DFT results

Al3Bi2GaP2 [R3m], (0001) plane strained biaxially by +0.75%; SG4; volume: 25.7 Å³ per atom